Simulation summary

We ran r²SCAN+rVV10 on orthorhombic GaB5N3P3 in Amm2 and found that its volume is 13.2 Å³/atom.